beta-brass (CuZn), Hf on the Zn site (Hf_Zn), 1 in every 16 substituted by DFT-PBEsol -> lattice constant a 2.937 Å, mean distance from the doped site to its 8 nearest neighbours 2.634 Å, change in volume per atom 2.624 %
AlIn3N5Sc (space group R3m) by DFT-PBEsol -> lattice constant a 3.419 Å, lattice constant c 42.12 Å